Simulation summary

Formula  Space group  Functional  Result
AgZnInSe3  C2221  r2SCAN+rVV10  incompressibility 59 GPa
Mn2FeSbO6  P21/c  r2SCAN+U  Λ_50 (r2SCAN+U phonon BTE, 300 K) 14.4 nm; Γ_4ph/Γ_total of heat-carrying phonons at 300 K (r2SCAN+U, BTE) 23.7 %; proportion of r2SCAN+U κ_lat remaining with grain-boundary scattering in 50 nm grains at 300 K 74.1 %
Ba2In2Se5  Pbca  r2SCAN+rVV10  modulus of rigidity (G) 17 GPa; E 44 GPa
La2SbO  P4/nmm  the Boltzmann equation for a metal (r2SCAN, scaled by Ziman's formula, with PBEsol's spin-orbit correction)  phonon contribution to the resistivity at 77 K from Ziman's formula with the r2SCAN functional and any spin-orbit coupling (SOC) correction 8.29 μΩ·cm